Crystal; Space group; Theory; Result
PdPt5Bi; P4/mmm, #123; r²SCAN; "states at the Fermi level per eV per atom of its element (Pd 4d) 0.90; states at the Fermi level per eV per atom of its element (Pt 5d) 0.87; states at the Fermi level per eV per atom of its element (Bi 6s) 0.12; states at the Fermi level per eV per atom of its element (Bi 6p) 0.23"
Ni2Pt2Cu3; C2/m; r²SCAN; "states at the Fermi level per eV per atom of its element (Ni 3d) 1.09; states at the Fermi level per eV per atom of its element (Pt 5d) 0.58; states at the Fermi level per eV per atom of its element (Cu 3d) 0.20"